DFT results

SnIrSc [F4̄3m, cubic] by LDA -> heat of formation -0.7 eV/atom